Simulation summary

compound & system & theory & remark & entropy of reaction at 298 K and 1 bar [J/(mol K)] & zero-point energy correction to the reaction enthalpy [kJ mol⁻¹] \\
\hline
Hf(NH$_2$)$_2$Cl$_2$ + NH$_3$ → Hf(NH$_2$)$_3$Cl + HCl (gas-phase protonolysis) & - & ωB97X-D3(BJ) & - & -8.1 & -10.2 \\
metathesis reaction TiH$_3$Cl + AlH$_3$ → TiH$_4$ + AlH$_2$Cl in the gas phase & - & ωB97X-D3(BJ) & - & -1.7 & -0.9 \\
the gas-phase ligand exchange Mo(CH2CHCH2)Cp(CO)2 + SiH2I2 → MoCpI(CO)2 + SiH2ICH2CHCH2 & - & ωB97X-D3(BJ) & - & 41.2 & -5.0 \\
Cu(CH$_3$N(CH$_3$)CH$_2$CH(CH$_2$)O)(dmap) + H$_2$ product channel of the gas-phase Cu(dmap)2 + H reaction & dmap: 1-dimethylamino-2-propoxide & ωB97X-D3(BJ) & a species has a lower, rearranged form & 12.6 & -5.3 \\
gas-phase abstraction Co(tmeda)Cl$_2$ + O → Co(CH$_3$N(CH$_2$)CH$_2$CH$_2$N(CH$_3$)CH$_3$)Cl$_2$ + OH & tmeda: tetramethylethylenediamine & ωB97X-D3(BJ) & spin-contaminated & 16.3 & -10.1 \\
the gas-phase protolysis MoOCl3 + HCOOH → MoO(HCOO)Cl2 + HCl & - & ωB97X-D3(BJ) & - & -42.9 & -9.2 \\
vapor-phase abstraction reaction of Ga(C$_2$H$_5$)$_3$ with fluorine atoms producing Ga(CH$_3$CH)(C$_2$H$_5$)$_2$ and HF & - & ωB97X-D3(BJ) & - & 25.8 & -9.1 \\
In(CH$_3$)$_2$I + HI → In(CH$_3$)I$_2$ + CH$_4$ (gas-phase protonolysis) & - & ωB97X-D3(BJ) & - & -15.3 & 11.9 \\
TaBr$_3$Cl$_2$ + HCl → TaBr$_2$Cl$_3$ + HBr (gas-phase protonolysis) & - & ωB97X-D3(BJ) & - & 11.3 & -0.6 \\
reaction RhCl3(g) + SiHCl3(g) → Rh(SiCl3)Cl2(g) + HCl(g) & - & ωB97X-D3(BJ) & a ground state's spin is unsure & -19.8 & -5.3 \\
gas-phase ligand exchange CrO2Cl2 + Al(N(CH3)2)3 → CrO2(N(CH3)2)Cl + Al(N(CH3)2)2Cl & - & ωB97X-D3(BJ) & - & 22.1 & 1.5 \\
HfH(CH$_3$O)$_3$ + H$_2$ → HfH$_2$(CH$_3$O)$_2$ + CH$_3$OH (gas-phase protonolysis) & - & ωB97X-D3(BJ) & - & 52.6 & 14.9 \\
metathesis reaction Si(CH$_3$)(OCH$_3$)$_3$ + Al(CH$_3$)$_3$ → Si(CH$_3$)$_2$(OCH$_3$)$_2$ + Al(CH$_3$O)(CH$_3$)$_2$ in the gas phase & - & ωB97X-D3(BJ) & - & -0.6 & 3.2 \\